First-principles data

At the TPSSh level, MgTa2S4 (Imm2) shows a calculated electronic band gap of 0.6 eV. According to DFT (PBEsol), Ti₂ZrAl₄O₁₂ (#148) (+3% uniaxial deformation along [112̄0], cell otherwise fixed) has a strain energy Es of 10.16 meV/atom and a uniaxial stress (tension positive) of 10.96 GPa. At the DFT (PBEsol) level, Pd3AgCu2Au2 (R3m) (on the lattice of Ni3AgCu2Au2) shows an average nearest-neighbor distance ⟨dNN⟩ of 2.515 angstrom and a mean first-shell distance at the Pd site of 2.713 angstrom. At the TM level, HgCu₂SiS₃Se (#8) shows a me* of 0.16 m₀. At the DFT (PBEsol) level, Sc₄AgLi₃Se₈ (#164) (in the Li₃AgLu₄Se₈ lattice) shows an elastic constant C44 of 15.01 GPa, a Poisson's ratio (Voigt–Reuss–Hill average) of 0.253, a vL (polycrystal) of 3.975 km/s, a vt (polycrystal) of 2.285 km/s and a θD from the mean sound velocity of 270.7 K. According to DFT-LDA, GaCo₂CuTe₄ (#121) (remark: not the ground state; doubtful) has a calculated electronic band gap of 0.0 eV. At the RPA@r²SCAN level, Mo₄W₃Ta₂ (#164) (remark: doubtful: it includes the strain energy of another functional's geometry) shows a formation energy of -0.1 eV per atom. According to DFT (PBEsol), 3R-InCuO₂ (uniaxial strain ∥ [11̄00]: -0.5%) has a calculated electronic band gap of 0.4 eV. According to SevenNet-l3i5 (machine-learned potential), SrHOI (C2/m) has a formation energy of -1.9 eV per atom. According to r2SCAN meta-GGA, Fe₃CrNb₄ (#123) (remark: doubtful) has a formation energy of 0.1 eV per atom. At the vdW-DF3-opt1 level, In₄CdP₄S (#160) ((0001) plane strained biaxially by -1%) shows a calculated minimum vertical band gap of 0.356 eV. According to HISS, a 2D sheet of GdI₃ has a magnetic moment of 1.8 μB per atom. At the PET-OMAD-S (machine-learned potential) level, TiGeSe (#129) shows a volume per atom of 17 Å^3/atom. According to SevenNet-0 (machine-learned potential), TlUF6 (R-3) has a modulus of rigidity (Hill average) of 5.22 GPa, a VRH Young's modulus of 13.91 GPa, an elastic constant C11 of 28.88 GPa, an elastic constant C12 of 15.56 GPa, an elastic constant C13 of 5.79 GPa and an elastic constant C33 of 18.89 GPa. At the mBEEF level, CrSb₃Se₆S₂ (#12) (remark: doubtful: it includes the strain energy of another functional's geometry) shows a formation energy of -0.3 eV per atom. At the BEEF-vdW level, PtFe₄Hf (#216) (FM configuration) shows a density of states within about 0.2 eV of the Fermi energy of 0.935 states/eV per atom, a spin polarization near the Fermi level of -34.93 % and a maximum local spin moment of 2.215 Bohr magnetons. At the HSE06 hybrid DFT level, LiGaGeSe4 (I-4) shows a formation energy of -0.7 eV per atom. At the PET-MAD-S 1.6 (machine-learned potential) level, GaAuCu₂Se₄ (#121) shows an elastic constant C44 of 27.21 GPa, a Poisson's ratio (Voigt–Reuss–Hill average) of 0.377, a vL (polycrystal) of 3.740 km/s, a vt (polycrystal) of 1.660 km/s and a θD from the mean sound velocity of 198.2 K. According to vdW-DF-cx, tetragonal CHN (at 2 gigapascals) (remark: without LO-TO splitting) has an ω_max(Γ) of 2836 1/cm. According to r2SCAN meta-GGA, ScHg₂RbTe₄ (#23) has a formation energy of -0.7 eV per atom. At the DFT (PBEsol) level, In3Se2S (Immm) shows a volume per atom of 24 Å^3/atom. At the HSE06 hybrid DFT level, Cs2KInH4 (Cm) shows a volume per atom of 27 Å^3/atom. At the BLYP level, Ta₂YLaO₈ (#3) (+1.2% [010]/[001] shear strain) shows a calculated minimum vertical band gap of 4.218 eV. According to DFT (PBEsol), brannerite-type V₂ZnO₆ (#12) ((010) plane strained biaxially by -3%) (remark: doubtful) has a me* of 2.75 m₀. At the r2SCAN meta-GGA level, ZnAg₂SiO₄ (#7) (+1.6% biaxial strain parallel to (001), zero out-of-plane strain) shows a strain energy Es of 4.336 meV/atom and a ⟨σ∥⟩ (tension positive) of 3.561 GPa. According to SCAN+rVV10, Pd₄SrO₈ (#166) (remark: doubtful: the cells may be in different spin or electronic states, so their differences needn't come from the stated change) has a density of states within about 0.4 eV of the Fermi energy of 0.776 states/eV per atom. According to r2SCAN meta-GGA, Ti2Ir2Co2CdGa (P-4m2) (remark: doubtful: the run may have ended in a false, metastable or unconverged electronic or spin state) has a density of states within about 0.2 eV of the Fermi energy of 0.397 states/eV per atom, a modulus of rigidity (Hill average) of 87.78 GPa, a VRH Young's modulus of 231.3 GPa, an elastic constant C11 of 310.4 GPa, an elastic constant C12 of 137.9 GPa and an elastic constant C13 of 183.2 GPa. At the TM level, PtIrSi₂ (#26) shows a volume per atom of 14 Å^3/atom. At the DFT (PBEsol) level, Ni₅Pt₄Ru₂Fe₂ (#8) shows a density of states within about 0.4 eV of the Fermi energy of 1.252 states/eV per atom, a spin polarization near the Fermi level of -8.08 % and a maximum local spin moment of 2.801 Bohr magnetons. According to SCAN+rVV10, TiN (#194) has a formation energy of -1.8 eV per atom. Experiment gives TiN (Fm-3m) a formation enthalpy of -80 kcal/mol, or -1.73 eV/atom (298 K). According to PET-OMat-S (machine-learned potential), CuMo₂Ti₃ (#123) (remark: without LO-TO splitting) has an ω_max(Γ) of 282 1/cm. According to r2SCAN meta-GGA, Ni₂Cu₂RhNb (#44) has a θD from the mean sound velocity of 461.4 K.